DFT results

crystal & symmetry & case & theory & work function [eV] \\
\hline
KCu4Se3 & P4/mmm & (001) surface & PBE & 2.01 \\
AgTe & Fm-3m & (211) surface & r2SCAN & 5.35 \\